Task: estimate the r2SCAN result for In₂SnO₅ (Pnnm, #58).
Answer: density 5.43 g/cm³, energy above competing phases 162 meV/atom and cohesive energy 4.48 eV/atom

Q: What does r2SCAN+rVV10 give for Cu₂HgSnTe₂S₂ (C2, #5)?
A: The density is 6.33 g/cm³, the energy above competing phases is 55 meV/atom and the cohesive energy is 3.19 eV/atom.

Q: What does r2SCAN give for Zr₃TaGa₂N₂ (P3m1, #156)?
A: The density is 8.34 g/cm³, the energy above competing phases is 155 meV/atom, the cohesive energy is 6.14 eV/atom and the states at Fermi level is 0.43 per eV per atom.

As measured, NbS2 (P63/mmc) has a density of 4.41 g/cm³ (hexagonal).
Q: What does r2SCAN+rVV10 give for 2H-NbS2 (P63/mmc)?
A: The density is 4.45 g/cm³ and the energy above competing phases is -2 meV/atom.

Task: estimate the r2SCAN+U result for Ca₂Mn₃O₈ (C2/m, #12).
Answer: density 4.13 g/cm³ and energy above competing phases -53 meV/atom

Q: What does r2SCAN give for LiSrCaGe₃ (Fmmm, #69)?
A: The density is 4.13 g/cm³, the energy above competing phases is 36 meV/atom, the cohesive energy is 3.47 eV/atom and the states at Fermi level is 0.15 per eV per atom.

Task: estimate the r2SCAN result for K₂SrCd₂O₄ (C2/m, #12).
Answer: density 4.49 g/cm³, energy above competing phases -6 meV/atom and cohesive energy 3.56 eV/atom

Task: estimate the r2SCAN result for CaGa2SnN4 (I-42m).
Answer: density 5.34 g/cm³, energy above competing phases 159 meV/atom and cohesive energy 4.22 eV/atom

In the lab, Hg0.2Cd0.8S (phase not stated) shows a density of 5.492 g/cm³ (orthorhombic, X-ray density from lattice parameters).
Task: estimate the r2SCAN result for ordered Hg₀.₂Cd₀.₈S (R3m, #160).
Answer: density 5.28 g/cm³, energy above competing phases 10 meV/atom and cohesive energy 2.64 eV/atom

Experimentally, Ag2ZnGeS4 (tetragonal) has a density of 4.6799 g/cm³ (calculated from X-ray cell).
Q: What does r2SCAN give for kesterite Ag2ZnGeS4 (I-4)?
A: The density is 4.66 g/cm³, the energy above competing phases is -14 meV/atom and the cohesive energy is 3.35 eV/atom.

Q: What does r2SCAN give for MnFe₂ (Cmcm, #63)?
A: The density is 7.05 g/cm³, the energy above competing phases is 161 meV/atom, the cohesive energy is 4.03 eV/atom and the states at Fermi level is 0.61 per eV per atom.

Q: What does r2SCAN+rVV10 give for BaTeO₃ (P2₁/m, #11)?
A: The density is 5.67 g/cm³, the energy above competing phases is -23 meV/atom and the cohesive energy is 4.81 eV/atom.

Experimentally, Bi2O3 (P21/c) has a cohesive energy of 1735.6 kJ/mol, or 3.5977 eV per atom (298 K, standard enthalpy of atomisation). Experimentally, Bi2O3 (α (bismite), P21/c) has a density of 9.371 g/cm³ (298 K, X-ray density).
Task: estimate the r2SCAN+rVV10 result for HP-Bi₂O₃.
Answer: density 9.99 g/cm³, energy above competing phases 27 meV/atom and cohesive energy 4.05 eV/atom

Q: What does r2SCAN give for ScMg₄Ni₂ (I4/mmm, #139) (no spin)?
A: The density is 3.56 g/cm³, the cohesive energy is 2.79 eV/atom and the states at Fermi level is 0.741 per eV per atom.

Q: What does r2SCAN give for ScGa₃S₆ (R3, #146)?
A: The density is 3.90 g/cm³, the energy above competing phases is 176 meV/atom and the cohesive energy is 4.01 eV/atom.

Task: estimate the r2SCAN result for In2GeS (I-42d).
Answer: density 4.99 g/cm³, energy above competing phases 16 meV/atom and cohesive energy 3.25 eV/atom

Task: estimate the r2SCAN result for Hf2Ni2Si3 (Cmcm).
Answer: density 9.26 g/cm³, energy above competing phases 52 meV/atom, cohesive energy 5.91 eV/atom and states at Fermi level 0.36 per eV per atom

Task: estimate the r2SCAN result for Ti₂ZnGa (P4/mmm, #123).
Answer: density 6.17 g/cm³, energy above competing phases 11 meV/atom, cohesive energy 3.84 eV/atom and states at Fermi level 0.29 per eV per atom

Task: estimate the r2SCAN+rVV10 result for CuGa₃P₂Se₂ (P4̄m2, #115).
Answer: density 4.92 g/cm³, energy above competing phases 8 meV/atom and cohesive energy 3.75 eV/atom

Task: estimate the r2SCAN result for NiSnSb₂ (P1̄, #2).
Answer: density 7.33 g/cm³, energy above competing phases 4 meV/atom, cohesive energy 3.37 eV/atom and states at Fermi level 0.24 per eV per atom

Task: estimate the r2SCAN+U result for FeSbO₂F₂ (C2/c, #15).
Answer: density 5.17 g/cm³ and energy above competing phases -3 meV/atom

Task: estimate the r2SCAN+U result for MgTi₃O₆ (R3̄, #148).
Answer: density 4.03 g/cm³ and energy above competing phases 79 meV/atom

Task: estimate the r2SCAN result for TcP3 (Pnma).
Answer: density 5.14 g/cm³, energy above competing phases -3 meV/atom and cohesive energy 4.63 eV/atom

Task: estimate the r2SCAN+U result for ZnCrF₅ (C2/c, #15).
Answer: density 4.19 g/cm³ and energy above competing phases 58 meV/atom

In the lab, MnTe (P63/mmc) shows a cohesive energy of 585 kJ/mol (heats of formation). In the lab, MnTe (hexagonal, P63/mmc) shows a density of 6 g/cm³ (298 K).
Task: estimate the r2SCAN result for rock-salt MnTe.
Answer: density 6.13 g/cm³, energy above competing phases 92 meV/atom and cohesive energy 3.26 eV/atom

Task: estimate the r2SCAN result for ZrTi₂ (P6/mmm, #191).
Answer: density 5.27 g/cm³, energy above competing phases 33 meV/atom, cohesive energy 4.99 eV/atom and states at Fermi level 0.80 per eV per atom

Task: estimate the PBEsol result for Bi₅Ir₂O₁₂ (C2/m, #12).
Answer: density 9.88 g/cm³, energy above competing phases 29 meV/atom and states at Fermi level 0.31 per eV per atom

Q: What does r2SCAN give for ordered TiGe₀.₁₂₅Si₀.₈₇₅ (P1̄, #2)?
A: The density is 4.55 g/cm³, the energy above competing phases is 8 meV/atom, the cohesive energy is 5.40 eV/atom and the states at Fermi level is 0.24 per eV per atom.

In experiments on K0.25Na0.75AlSiO4 (nepheline, P63), the density is 2.61 g/cm³.
Task: estimate the r2SCAN+rVV10 result for ordered K₀.₂₅Na₀.₇₅AlSiO₄ (P2₁, #4).
Answer: density 2.73 g/cm³, energy above competing phases -7 meV/atom and cohesive energy 6.03 eV/atom

Q: What does r2SCAN+rVV10 give for AgZn₂AlTe₄ (I4̄2m, #121)?
A: The density is 5.51 g/cm³, the energy above competing phases is 5 meV/atom and the cohesive energy is 2.98 eV/atom.

Q: What does r2SCAN give for ordered CuTe₀.₅S₀.₅ (P4̄m2, #115)?
A: The density is 5.77 g/cm³, the energy above competing phases is 1 meV/atom, the cohesive energy is 3.44 eV/atom and the states at Fermi level is 0.57 per eV per atom.

Q: What does r2SCAN give for LaNiGa (Pnma)?
A: The density is 7.56 g/cm³, the energy above competing phases is 41 meV/atom, the cohesive energy is 4.38 eV/atom and the states at Fermi level is 0.62 per eV per atom.